Simulation summary

PET-OMat-S (machine-learned potential) predicts that Ca3S2Te [P-3m1] has a bulk modulus K of 49 GPa.
r²SCAN predicts that ordered Cd0.4Hg0.6Te [R3m, No. 160] ((0001) biaxial strain, ε = -3%) has an a-axis length of 4.508 Å, a cell parameter along the c axis of 58.20 Å, a mass per unit volume of 7.124 g/cm3, an average nearest-neighbor distance of 2.809 Å, a d_min(Te–first shell) of 2.803 Å and a maximum distance from Te to its first-shell neighbors of 2.827 Å.
HISS predicts that SrPdRuGe2 [I-4m2, No. 119] has a theoretical energy gap of 0.00 eV.
MACE-MPA-0 (machine-learned potential) predicts that YCuMnGe2 [I-4m2, No. 119] (+1.5% strain applied along the [110] axis) has a volume per atom of 17.6 Å3/atom.
GGA-PBEsol predicts that SnGeSiN4 [Imma, No. 74] has an enthalpy of formation of -0.20 eV per atom.
GGA-PBEsol gives BaNbP2O8 [C2/m, No. 12] (+1.5% strain applied along the [100] axis) a strain energy Es of 0.629 meV per atom and a stress along the uniaxial loading direction (positive for tension) of 0.720 GPa.
GGA-PBEsol gives MgZrIrNi [F-43m] a lowest Γ-point phonon frequency excluding acoustic modes (imaginary reported as negative) of 133.9 cm^-1.
DFT-LDA gives BaSO4 [I41/amd] a lowest Γ-point phonon frequency excluding acoustic modes (imaginary reported as negative) of 65.68 cm^-1.
HSE gives Y3InO6 [R3, No. 146] a mass per unit volume of 5.653 g/cm3, an average nearest-neighbor distance of 2.189 Å, an a-axis length of 5.695 Å, a cell parameter along the c axis of 14.98 Å, an average distance from In to its 6 nearest neighbors of 2.212 Å and an average distance from Y to its 6 nearest neighbors of 2.283 Å.
HSE predicts that CaZnO2 [R-3m, No. 166] (in the unit cell of SrZnO2) has a theoretical minimum direct band gap of 4.081 eV.
optPBE-vdW predicts that Ba4AuZn [P4/mmm, No. 123] (in the unit cell of Ba4CuZn) has a N(E) within ~0.2 eV of EF of 1.135 states/eV per atom.
r²SCAN gives LaY2Cd [Pmm2, No. 25] (in the unit cell of LaY2In) a N(E) within ~0.2 eV of EF of 1.312 states/eV per atom, a Fermi velocity averaged over the Fermi surface of 2.195 10⁵ m/s, a Drude plasma energy ħω_p averaged over directions of 2.745 eV and a direction-averaged resistivity scaling figure of merit (ρ0λ) of 17.23 10⁻¹⁶ Ω m².
HSE06+D3 gives CSe [Pnma, No. 62] (at p = 1.5 GPa) (remark: without LO-TO splitting) a highest phonon wavenumber at q = 0 (without LO–TO splitting) of 1097 cm^-1.
r2SCAN+D3(BJ) predicts that LaGa4 [I4/mmm, No. 139] has an enthalpy of formation of -0.57 eV per atom.
GGA-PBEsol predicts that RuRh3Al4 [Pmmm, No. 47] has a N(E) within ~0.2 eV of EF of 0.173 states/eV per atom, an arithmetic mean of the Voigt and Reuss shear moduli of 125.0 GPa, an E_VRH of 314.1 GPa, a Poisson's ratio νH in the Hill approximation of 0.257, a polycrystalline longitudinal elastic wave velocity vl of 6.825 km s⁻¹ and a transverse elastic wave velocity in the polycrystal of 3.903 km s⁻¹.
GGA-PBEsol predicts that Li2SiSe3 [Imm2, No. 44] (in the unit cell of Li2GeSe3) (remark: without LO-TO splitting) has a highest phonon wavenumber at q = 0 (without LO–TO splitting) of 467 cm^-1.
PET-OMat-S+D3(BJ) (machine-learned potential) gives Ga7As4Sb3 [R3m, No. 160] an elastic stiffness c44 of 29.49 GPa, a Poisson's ratio νH in the Hill approximation of 0.262, an empirically predicted hardness HV of 4.889 GPa, a polycrystalline longitudinal elastic wave velocity vl of 4.320 km s⁻¹, a transverse elastic wave velocity in the polycrystal of 2.454 km s⁻¹ and a Debye temperature ΘD from the average sound velocity of 276.2 K.
r²SCAN gives Sn3Pb3Si2 [P3m1, No. 156] (ε_biax = +1% in the (0001) plane, all other strains zero) an average nearest-neighbor distance of 2.722 Å, a d_min(Si–first shell) of 2.394 Å and a maximum distance from Si to its first-shell neighbors of 2.394 Å.
HSE predicts that CdIn2SiAs3P [Cm, No. 8] has a mass per unit volume of 5.101 g/cm3, an average nearest-neighbor distance of 2.419 Å, an a-axis length of 8.420 Å, a unit cell dimension b of 8.436 Å, a cell parameter along the c axis of 7.092 Å and a conventional-cell β of 126.0 degrees.
SevenNet-0 (machine-learned potential) predicts that ordered GaP0.8As0.2 [R3m, No. 160] has an elastic stiffness c44 of 26.21 GPa, a Poisson's ratio νH in the Hill approximation of 0.320, an empirically predicted hardness HV of 4.302 GPa, a polycrystalline longitudinal elastic wave velocity vl of 5.030 km s⁻¹, a transverse elastic wave velocity in the polycrystal of 2.588 km s⁻¹ and a Debye temperature ΘD from the average sound velocity of 310.9 K.
PET-OMAD-S (machine-learned potential) gives TiIr2In [I4/mmm] an arithmetic mean of the Voigt and Reuss shear moduli of 92.66 GPa, an E_VRH of 243.8 GPa, an elastic stiffness c11 of 302.5 GPa, an elastic stiffness c12 of 164.0 GPa, an elastic stiffness c13 of 186.2 GPa and an elastic stiffness c33 of 303.7 GPa.
HLE16 predicts that ScInSb2Se6 [Pm] has an electron band mass of 0.69 mₑ.
r²SCAN predicts that ordered In0.75Ga0.25Te0.25S0.75 [Pm, No. 6] (ε_biax = +1.5% in the (001) plane, all other strains zero) has an average nearest-neighbor distance of 2.518 Å, a d_min(Ga–first shell) of 2.329 Å and a maximum distance from Ga to its first-shell neighbors of 2.707 Å.
PET-OMat-S (machine-learned potential) predicts that ScZr3 [P-6m2] has an elastic stiffness c44 of 34.49 GPa, a Poisson's ratio νH in the Hill approximation of 0.282, a polycrystalline longitudinal elastic wave velocity vl of 4.863 km s⁻¹, a transverse elastic wave velocity in the polycrystal of 2.679 km s⁻¹ and a Debye temperature ΘD from the average sound velocity of 309.9 K.